BSG (Si$_{30}$B$_{8}$O$_{72}$, B:Si = 4:15), reaction Si-O + NH3 → Si-NH2 + H-O of one molecule with one Si-O bond, at one 1.63 Å bond picked for a low transition state and for a low product, with the attacked Si bonded to 4 O, and the leaving O to 1 B and 1 Si at an angle of 137° to the bond by PBE0-D3(BJ) on r²SCAN+rVV10 geometries (remark: barely checked against measurements; the glass is a bond-switching model; probably about 0.2 eV too low, to judge by coupled cluster on molecules) => transition state energy E$_{TS}$ (referenced to the free gas and pristine glass) 0.30 eV, activation energy E$_{a}$ from the lowest-energy pre-reaction state at the bond 0.57 eV